We ran Vashishta (force field) on coesite (SiO2) [C2/c] (+1.6% biaxial strain in the (010) plane, other dimensions held) and found that its strain energy is 1.919 meV atom⁻¹ and its mean in-plane stress (negative in compression) is 1.597 GPa.
We ran DFT (r2SCAN) on MgHf3N4 [I4/mmm, no. 139] ([001] axis strained uniaxially by +2.25%) (remark: doubtful) and found that its strain energy is 7.498 meV atom⁻¹.
We ran MACE-MPA-0 (machine-learned potential) on Ti7CoCu8 [Pmm2] (+3% uniaxial strain along [001], other dimensions held) and found that its strain energy is 6.483 meV atom⁻¹ and its axial stress under uniaxial loading (tensile positive) is 4.688 GPa.
We ran PET-OMAD-S (machine-learned potential) on Mo2Ru3 [P3m1, no. 156] (uniaxially strained by +1.5% along [0001], zero transverse strain) and found that its strain energy is 4.726 meV atom⁻¹ and its axial stress under uniaxial loading (tensile positive) is 7.043 GPa.